Computed values

Formula	Space group	Case	Functional	Remark	Result
CaTaO3	I4/mcm	on the lattice of CaRuO3	DFT-LDA	-	near-Fermi-level density of states (DOS, window half-width ≈ 0.2 eV) 0.248 states/eV per atom
Ti3MoCN3	Amm2	-3% biaxial strain in the (001) plane, other dimensions held	GGA-PBEsol	-	near-Fermi-level density of states (DOS, window half-width ≈ 0.2 eV) 0.319 states/eV per atom; E(ε) − E(0) 47.97 meV/atom; average in-plane stress (σ_xx + σ_yy)/2 (tensile > 0) -28.92 GPa
ReRu	P3m1	-	DFT-LDA	-	near-Fermi-level density of states (DOS, window half-width ≈ 0.2 eV) 0.755 states/eV per atom
Zr3C2	P63/mmc	-	GGA-PBE	-	near-Fermi-level density of states (DOS, window half-width ≈ 0.2 eV) 0.217 states/eV per atom
CNNbW	P4/mmm	-	GGA-PBEsol	-	near-Fermi-level density of states (DOS, window half-width ≈ 0.2 eV) 0.553 states/eV per atom
O6ReW	P4/mmm	at 8 GPa	GGA-PBEsol	-	near-Fermi-level density of states (DOS, window half-width ≈ 0.2 eV) 0.159 states/eV per atom
CdMg2	Fm-3m	-	r²SCAN	-	near-Fermi-level density of states (DOS, window half-width ≈ 0.2 eV) 0.471 states/eV per atom; mean carrier speed at the Fermi energy 9.798 10⁵ m/s
HfWN2	P-6m2	-3% uniaxial strain along [1-100]	GGA-PBEsol	-	near-Fermi-level density of states (DOS, window half-width ≈ 0.2 eV) 0.439 states/eV per atom; E(ε) − E(0) 8.253 meV/atom; uniaxial stress σ (positive in tension) -6.548 GPa
IrNiSi2	Pmn2_1	+3% biaxial strain in the (001) plane, other dimensions held	GGA-PBE	-	near-Fermi-level density of states (DOS, window half-width ≈ 0.2 eV) 0.193 states/eV per atom; E(ε) − E(0) 31.20 meV/atom; average in-plane stress (σ_xx + σ_yy)/2 (tensile > 0) 11.59 GPa
SSeZr	R3m	-	PBE+D3(BJ)	doubtful	near-Fermi-level density of states (DOS, window half-width ≈ 0.2 eV) 0.153 states/eV per atom
Pt3Cu2Hg3	P4mm	-0.5% biaxial strain in the (001) plane	GGA-PBEsol	-	near-Fermi-level density of states (DOS, window half-width ≈ 0.2 eV) 0.367 states/eV per atom; E(ε) − E(0) 0.407 meV/atom; average in-plane stress (σ_xx + σ_yy)/2 (tensile > 0) -0.561 GPa
HfMgP2	R-3m	-	DFT-LDA	-	near-Fermi-level density of states (DOS, window half-width ≈ 0.2 eV) 0.181 states/eV per atom; mean carrier speed at the Fermi energy 6.444 10⁵ m/s
BrCdSbSn	Pmmn	-0.75% uniaxial strain along [010]	GGA-PBEsol	-	near-Fermi-level density of states (DOS, window half-width ≈ 0.2 eV) 0.274 states/eV per atom; E(ε) − E(0) 0.123 meV/atom; uniaxial stress σ (positive in tension) -0.172 GPa
Li2MgCd	P63/mmc	-	GGA-PBEsol	-	near-Fermi-level density of states (DOS, window half-width ≈ 0.2 eV) 0.460 states/eV per atom; c11 50.58 GPa; c12 38.17 GPa; c13 9.47 GPa; c33 41.24 GPa; c44 -2.38 GPa
Co2Cu2NiRu3	C222	-	GGA-PBEsol	-	near-Fermi-level density of states (DOS, window half-width ≈ 0.2 eV) 1.368 states/eV per atom; DOS spin polarization near E_F -16.37 %; highest spin moment of any atom 0.984 μB
CN2Nb2V	I4mm	-	MS2	-	near-Fermi-level density of states (DOS, window half-width ≈ 0.2 eV) 0.415 states/eV per atom; DOS spin polarization near E_F 28.75 %; highest spin moment of any atom 1.829 μB